First-principles data

## ordered SrHf₀.₅Ti₀.₅O₃ (Amm2)
DFT-PBEsol results
longest distance from Sr to its first shell of neighbours: 3.093 Å

## W₂MoS₅Se, two-dimensional structure
DFT-PBEsol results
remark: doubtful
electron affinity: 4.06 eV